Calculated properties

Compound, Space group, System, Functional, Remark, Result
Na2InGaSn4, P21, (10-1) surface, r2SCAN+rVV10, may be polar, surface energy 0.73 J/m²
BeGa2O4, Pnma, temperature: 300, Boltzmann equation in r2SCAN, -, "mean lattice thermal conductivity in r2SCAN at 300 K 27.1 W/(m K); lattice thermal conductivity in its worst direction at 300 K by the Boltzmann equation in r2SCAN 18.26 W/(m K); ratio of the best direction's lattice thermal conductivity to the worst's at 300 K by the Boltzmann equation in r2SCAN 1.98; mean width of the phonons, as a share of their frequency, at 300 K by the Boltzmann equation in r2SCAN 0.62 %; share of the lattice thermal conductivity that is tunnelling between modes at 300 K by the Boltzmann equation in r2SCAN 0.99 %"
Si6As8Se3, No. 157, -, "r2SCAN+D4, without spin-orbit coupling, averaged at 300 K, over all directions", -, mean hole mass 0.59 mₑ
Hf2LuB2N2, No. 166, -, optB86b-vdW, -, volume 11.3 Å³ per atom
WAlGe, Fdd2, -, r²SCAN, -, formation energy -0.06 eV per atom
Mn5Lu3O14, No. 166, -, r2SCAN+U, -, shear modulus 118 GPa; Young's modulus 298 GPa
In2Ga3O7, P63/mmc, -, r²SCAN, -, least plasma energy over polarisations 1.09 eV; ratio of the second-greatest to the greatest of the three principal plasma energies 1; share of sunlight that a flat surface absorbs 57 %; transmittance of daylight through a film 10 nm thick 98 %; plasmonic quality −ε1/ε2 at 633 nm 0.00; reflectance at 633 nm 6 %
SrLaRu2O6, Pmn21, "double counting: following, bands: r2scan, kelvin: 600", "r2SCAN+DMFT at 600 K, paramagnetic, with an assumed rate for phonons", -, resistivity at 600 K by DMFT 217 μΩ cm